DFT results

We ran PBE on Zr2SrBaO6 (space group No. 123) and found that its ΔH_mix relative to BaZrO3 (Pm-3m) and SrZrO3 (Pm-3m) is 1.181 meV per atom.